Simulation summary

W replacing Ga, plus added H, near the interface of an amorphous HfO<sub>2</sub> layer on amorphous InGa<sub>3</sub>Zn<sub>2</sub>O<sub>8</sub>, 4.0 Å into the a-InGa<sub>3</sub>Zn<sub>2</sub>O<sub>8</sub> from interface 1 by r²SCAN (remark: one site in one model; shallow levels aren't counted; includes a wider rearrangement of the stack) → only stable charge state within the gap of amorphous InGa<sub>3</sub>Zn<sub>2</sub>O<sub>8</sub> 4 e
an O vacancy near the interface of amorphous Al2O3 on amorphous InGa3Zn2O8, 3.0 Å into the amorphous Al2O3 from interface 1, at a site bonded to 3 Al by HSE (remark: one site in one model; shallow levels aren't counted; a nearby site is lower; a lower state of another sort isn't counted; a lower structure may be missing) → only stable charge state within the gap of amorphous InGa<sub>3</sub>Zn<sub>2</sub>O<sub>8</sub> 2 e